{"compound": "amorphous Al20.3Nb14.1O65.6", "method": "r2SCAN+rVV10", "remark": "a learned potential made the glass", "mass density ρm [g/cm3]": 4.023, "E [GPa]": 116.049, "average coordination number of the cations": 5.059, "mean nearest-neighbour bond distance [Å]": 1.884, "formation energy E_f [eV per atom]": -3.037}
{"compound": "amorphous Sn70Si30 oxide", "method": "r2SCAN+rVV10", "remark": "a learned potential made the glass", "mass density ρm [g/cm3]": 5.284, "E [GPa]": 99.197, "average coordination number of the cations": 5.210, "mean nearest-neighbour bond distance [Å]": 1.959, "formation energy E_f [eV per atom]": -2.050}
{"compound": "amorphous Ti63Al28P9", "method": "r²SCAN", "remark": "a learned potential made the glass", "mass density ρm [g/cm3]": 4.125, "mean coordination number ⟨r⟩": 12.057, "mean nearest-neighbour bond distance [Å]": 2.844, "formation energy E_f [eV per atom]": -0.378}
{"compound": "amorphous Al16.7Ta16.7O66.7", "method": "r2SCAN+rVV10", "remark": "a learned potential made the glass", "dens. [g/cm3]": 5.92}